Computed values

* InTaO₄ in I4₁/a, on the lattice of BiTaO4: r²SCAN+D3(BJ) mean clamped-ion dielectric constant 4.806, orientationally averaged refractive index in the long-wavelength limit 2.192, linear birefringence (e-ray index minus o-ray index) -0.130
* NiAs-type PtSn in P6₃/mmc, -1.5% biaxial strain in the (0001) plane: HISS D(E) averaged from about 0.2 eV below to about 0.2 eV above E_F 0.279 states/eV per atom, average band velocity magnitude at E_F 13.32 10⁵ m/s, E(ε) − E(0) 8.207 meV/atom, half-trace of the in-plane stress tensor (compression negative) -4.233 GPa
* CsNbOBrCl₃ in P1, on the lattice of CsVOBrCl3: DFT-HSE06 lowest optical phonon frequency at Γ (imaginary shown as negative) 31.02 1/cm
* Li₂V₂Se₅S in P1: DFT-PBEsol (remark: doubtful: it relaxed to a cell whose proportions differ from the given one's by over 8%) bulk modulus 20 GPa
* B₂NP in I-42d, -2% uniaxial strain along [100]: PET-OMAD-S (machine-learned potential) average κ_L at room temperature 212.9 W/mK, κ_L perpendicular to c at room temperature 226.2 W/mK, c-axis lattice thermal conductivity at room temperature 186.3 W/mK, isotopically pure lattice thermal conductivity κ_pure at room temperature, averaged over x, y and z 228.4 W/mK
* BaNi2Sn2O7 in I4/mmm: DFT-r2SCAN (remark: not the ground state) largest on-site spin moment 1.695 μ_B
* Co₄PtNi in P6/mmm, at 9 GPa: PET-OMat-S (machine-learned potential) average volume per atom 11.4 Å³/atom
* Ba₂ZnSeO₆ in Fm-3m, +2.4% biaxial strain in the (001) plane: DFT-HSE06 calculated lowest direct band-gap energy E_dir 1.477 eV, E(ε) − E(0) 3.714 meV/atom, half-trace of the in-plane stress tensor (compression negative) 1.998 GPa
* Tl₂HfBr₆ in C2/m: MVS CBM effective mass 1.55 m_0
* Sr4SeTe3 in Cmmm: CAM-B3LYP θ_D from the mean sound velocity 227.1 K
* LaPdGa₂Si in Imm2: DFT-r2SCAN ΔH_f -0.78 eV per atom
* Ag₂Ga₂STe₃ in C2, at 4.5 GPa: HISS+SOC calculated lowest direct band-gap energy E_dir 1.957 eV
* HfNb2WO10 in P4mm: DFT (LDA) CBM effective mass 0.85 m_0
* RuZr in R-3m: DFT-HSE06 D(E) averaged from about 0.4 eV below to about 0.4 eV above E_F 0.193 states/eV per atom
* ZrVBi in I4/mmm: DFT-r2SCAN ΔH_f -0.21 eV per atom
* Rb₃LaCl₆ in R-3: WC c33 15.75 GPa, c44 4.51 GPa, Voigt-Reuss-Hill Poisson ratio ν_VRH 0.361, aggregate compressional wave velocity V_P 2.790 km/s, polycrystalline transverse sound velocity 1.299 km/s, θ_D from the mean sound velocity 130.7 K
* GaAlN₂ in Pmmn, +3% shear strain between [010] and [001]: PBEsol+D3(BJ) calculated energy gap 2.04 eV
* AgGaSSe in I212121: WC average volume per atom 23.1 Å³/atom
* HfTiMoNi in P4mm: DFT-r2SCAN (remark: without LO-TO splitting) highest phonon wavenumber at q = 0 (without LO–TO splitting) 274 1/cm
* RbK₂ReO₄ in I-4, at 15 GPa: DFT-PBEsol lowest optical phonon frequency at Γ (imaginary shown as negative) 100.5 1/cm, mean clamped-ion dielectric constant 3.733, orientationally averaged refractive index in the long-wavelength limit 1.932, linear birefringence (e-ray index minus o-ray index) -0.149
* NaFe₂BiO₆ in R3: AM05 D(E) averaged from about 0.4 eV below to about 0.4 eV above E_F 0.388 states/eV per atom, spin polarization P close to the Fermi level -16.84 %, largest on-site spin moment 3.019 μ_B
* PtIr2Cu3 in P-6m2, +2.25% biaxial strain in the (0001) plane, other dimensions held: DFT-HSE06 calculated energy gap 0.00 eV
* BaGaN in P4/nmm: DFT-r2SCAN average volume per atom 22.0 Å³/atom
* RbCdBiI₆ in P312, at 1.5 GPa: DFT-HSE06 calculated lowest direct band-gap energy E_dir 3.454 eV
* ZrAl₂Ga in P4/mmm: DFT (LDA) (remark: doubtful: it includes the strain energy of another functional's geometry) ΔH_f -0.50 eV per atom
* Hg2MnZnS2Se2 in P1: DFT-HSE06 largest on-site spin moment 4.459 μ_B
* Mg5S3SeTe in Imm2, +4.5% shear strain between [100] and [010]: DFT-PBEsol E(ε) − E(0) 1.698 meV/atom, shearing stress 0.482 GPa
* MgS2 in Pa-3, +2% biaxial strain in the (001) plane: PET-OMAD-S (machine-learned potential) average volume per atom 19.1 Å³/atom
* Zr₅Cd in Cmmm: DFT-PBEsol (remark: without LO-TO splitting) highest phonon wavenumber at q = 0 (without LO–TO splitting) 190 1/cm
* IrPtCu₂ in P4mm: revTPSS average volume per atom 13.0 Å³/atom
* FrCs₄HBr₄ in I4/m, +3% uniaxial strain along [100], other dimensions held: DFT-HSE06 calculated lowest direct band-gap energy E_dir 3.992 eV, E(ε) − E(0) 2.442 meV/atom, stress along the uniaxial loading direction (positive for tension) 0.517 GPa
* Al₅P₄As in Imm2: GFN1-xTB (tight binding) shear modulus (VRH average) 36.37 GPa, polycrystalline Young's modulus (Hill) 92.87 GPa, Voigt-Reuss-Hill Poisson ratio ν_VRH 0.277, empirical-model Hv 5.492 GPa, aggregate compressional wave velocity V_P 6.754 km/s, polycrystalline transverse sound velocity 3.752 km/s